Computed values

Q: What does SevenNet-l3i5 (machine-learned potential) give for CsAg2YCl6 (space group R-3) (remark: without LO-TO splitting)?
A: The highest Γ-point phonon frequency is 242 cm^-1.